formula	case	theory	smallest-magnitude principal value of the ¹³C hyperfine tensor [MHz]	intermediate-magnitude principal value of the ¹³C hyperfine tensor [MHz]	¹³C hyperfine principal value Azz (largest in magnitude) [MHz]	part of the ¹³C hyperfine constant a_iso due to core-electron spin polarization [MHz]
cubic diamond (carbon)	substitutional Fe (Fe(C)), charge +1, spin 1/2, about D2d symmetry, nucleus: C with 4 C at 1.54 Å, 3.56 Å from the atom with the most spin, mean of 4 alike	HSE06 hybrid DFT	-0.16	-0.25	1.35	-0.03